DFT results

low-density a-InGaZnO₄ model with ρ = 5.24 g·cm⁻³, 11 O atoms (those within 4 Å of the defect) at an O vacancy (charge +2; the missing O was bonded to 1 Ga and 3 Zn; nearest metals Zn at 1.8 Å, Ga at 2.0 Å, Zn at 2.8 Å, Zn at 2.8 Å and In at 3.5 Å)
functional: DFT-r2SCAN
remark: not checked against measurements; a learned potential made the glass; includes a lasting rearrangement of the glass; without the cell's charged background, about 0.2 eV higher per unit of positive charge
mean initial-state chemical shift in O 1s binding energy with respect to the same sites in the defect-free host: 0.06 eV